zirconium titanium nitride (ZrTiN₂) [R3̄m], Heᵢ by r2SCAN meta-GGA => binding energy of one added He atom -4.26 eV, volume that one added He atom takes up 6.9 Å³, change of the cell's net moment with one He atom added 0.00 μB
hafnium vanadium oxide (HfVO₄) [P2/c] by r2SCAN meta-GGA => density 7.92 g/cm³, energy above competing phases 25 meV/atom, cohesive energy 6.93 eV/atom
LiHg3 [P63/mmc], (20-21) surface by r2SCAN meta-GGA => surface energy 0.38 J/m²
palladium tin arsenide (Pd₈Sn₂As) [P4/mmm] by DFT-LDA => shear modulus 58 GPa, Young's modulus 158 GPa